When the reaction F* + HfCp(NMe2)3 → NMe2* + Hf(C5H5)F(NMe2)2 (HfCp(NMe2)3 = (cyclopentadienyl)tris(dimethylamido)hafnium) on HfO$_{2}$ (amorphous, 6.7 surface F per nm²) (1.19 nm² of surface per supercell) is calculated with r²SCAN+rVV10 (remark: not checked against measurements; one patch of a glass that a learned potential made; the slab has a lower form), the reaction energy before product desorption, relative to the separated reactants is -1.68 eV, the E(separated products) − E(separated reactants) is -0.23 eV and the energy of desorption of the volatile product is 1.45 eV.

We ran ωB97M-V//r²SCAN+rVV10 on tris(tert-butoxy)(hydroxy)silane adsorbed on a full inhibitor layer of (dimethylamino)trimethylsilane (bound by SiMe3(NMe2) + H* → SiC3H9* + C2H7N; 2.8 per nm²) on a-SiO$_{2}$ slab with 4.1 surface OH per nm² (1.45 nm² of surface per supercell) (remark: not checked against measurements; one patch of a glass that a learned potential made; the slab has a lower form) and found that its molecular adsorption energy (negative if bound) is -0.83 eV.